First-principles data

We ran ωB97M-V/C-PCM//B3LYP-D4 with no outer waters and a literature proton hydration energy on the aqueous equilibrium [Cd(C3H3O4)(H2O)5]⁺ + H2O ⇌ [Cd(C3H2O4)(H2O)6] + H⁺ (ligand, in any protonation state: malonate) (remark: the same calculation in ωB97M-V/SMD missed its lab check) and found that its ionisation constant pKa at 25 °C is 5.7.

We ran r2SCAN meta-GGA on a P interstitial (P_i) in Ni2Si in Pnma (P takes a site of Si and pushes that atom out, under 1 bar of P2, if no compound forms) (remark: not checked against measurements; the lowest interstitial has a host atom off its site, which may take a high barrier to reach; in the undisturbed crystal it would dissolve less, bind to vacancies more strongly and perhaps move faster) and found that its log10 of the phosphorus solubility (atoms per host atom) at 100 °C is -37.4, its log10 of the phosphorus solubility (atoms per host atom) at 400 °C is -23.1 and its log10 of the phosphorus solubility (atoms per host atom) at 800 °C is -16.4.

We ran G0W0@ωB97X-D3(BJ)//ωB97X-D3(BJ) on gaseous MgCp(SiH3) (name: (cyclopentadienyl)(silyl)magnesium) and found that its BE of occupied level 1 (levels counted from the highest, degeneracies grouped) is 9.0 eV.

When an excess Ag atom in non-crystalline Al3O3N (charge +1, mean over cells) is calculated with HSE06 on r2SCAN geometries (remark: not checked against measurements; a learned potential made the glass; a lower path may be missing), the Em (10 Å, from lowest-energy site) is 2.46 eV.

We ran HSE06//r2SCAN+rVV10 on α-quartz SiO2(10-10) with 7.6 vicinal silanols per nm², after adsorbing 3.1 HCl per nm² (1.31 nm² cell) and found that its surface-modification-induced change in vacuum level relative to the electrostatic potential at the slab center is 0.14 eV.

When Zn diffusion along the Σ3 (111)[1-10] symmetric tilt grain boundary in fcc Cu is calculated with r2SCAN meta-GGA (remark: this method missed its lab check), the energy penalty for substitutional occupancy by Zn relative to its most stable state there is 0.00 eV and the relative energy of the substitutional Zn–vacancy pair on Cu sites, referenced to the most stable Zn state there is 1.10 eV.

When Si on B's site next to a vacancy of B in BN in F-43m (charge 0, spin 1, about Cs symmetry, nucleus: B with 4 N at 1.51 to 1.58 Å, 4.1 Å from the atom with the most spin, mean of 2 alike) is calculated with r2SCAN on HSE06 geometries (remark: the sign means little, as η is near 1), the boron-11 quadrupole coupling constant (QCC) is 0.68 MHz.

We ran HSE06 hybrid DFT on a W-for-Zn substitution (W_Zn) in ordered inverse spinel Zn2SnO4 in P4_122 (on the 4a site with 6 O neighbours at a mean 2.13 Å) (remark: a lower state may be missing) and found that its luminescence band width at 300 K for capture of an electron by the defect with charge +4 is 0.64 eV.

When the oxygen vacancy with an added hydrogen atom near the interface of orthorhombic Hf0.5Zr0.5O2(100) deposited on amorphous SiO2 (3.0 Å into the orthorhombic Hf0.5Zr0.5O2 from interface 1) is calculated with TASK (remark: one site in one model; the same calculation in HSE06 missed its lab check), the ε(+1/0) − E_VBM (orthorhombic Hf0.5Zr0.5O2) is 4.65 eV.

When a free-standing Hf0.5Zr0.5O2 slab (parent phase: polar orthorhombic Pca21, orientation: (001), cation layers: 6) (polar axis c, Hf and Zr in alternate planes, 1×2 cell, with 2 × (OH⁻ added on the positive face and H⁺ added on the negative face), doped with 2 Dy for Hf and 1 O vacancy per 53 Å² cell, dopants in the middle layers) is calculated with r2SCAN+rVV10 (remark: not checked against measurements; includes the doped film's leaving its phase; includes a move of the O vacancy to the surface; sensitive to the arrangement of H; its sign can depend on which middle layer the dopants took), the doping-induced change in the vacuum level difference (positive polar surface minus negative polar surface) is -2.89 eV.

When an In atom (bonded to 5 O; 3.52 Å from the defect) at an O vacancy (charge 0; the missing O was bonded to 2 In and 2 Zn; nearest metals Zn at 1.5 Å, In at 1.9 Å, In at 2.0 Å, Zn at 2.9 Å and Zn at 3.5 Å) in amorphous phase of In-Ga-Zn-O with 5:1:3 cation stoichiometry is calculated with HSE06 on r2SCAN geometries (remark: such values missed their lab check, which had only other elements; a learned potential made the glass; the structure isn't a minimum in HSE06; the sign means little, as η is near 1), the C_Q(¹¹⁵In) is -156 MHz.

When the reaction Si-N + H2 → Si-H + H-N of one molecule with one Si-N bond in amorphous Si4O5N2 (at one 1.73 Å bond picked as typical, with the attacked Si bonded to 2 O and 2 N, and the leaving N to 3 Si at angles of 131° and 131° to the bond, in the product) is calculated with r2SCAN+rVV10 (remark: a learned potential made the glass; the attacked bond doesn't fully break), the atoms-in-molecules (AIM) charge on the Si undergoing attack is 3.12 e, the net Bader charge on the departing N is -2.00 e, the atoms-in-molecules (AIM) net charge of the molecule's attacking hydrogen is -0.70 e and the atoms-in-molecules (AIM) net charge of the transferred hydrogen is 0.46 e.